- InAl5P6 in C222: r²SCAN cell parameter a 5.541 angstrom, b-axis lattice constant 16.61 angstrom, lattice constant c 5.540 angstrom